First-principles data

formula; symmetry; case; theory; density-of-states mass of the electrons by G0W0 [mₑ]
ScAl3N4; Amm2; start: r²SCAN, carriers: electrons; G0W0 from r2SCAN, with spin-orbit coupling where it matters, at 300 K; 0.65
Sr4Al6O13; I-43m; start: r²SCAN, carriers: electrons; G0W0 from r2SCAN, with spin-orbit coupling where it matters, at 300 K; 0.40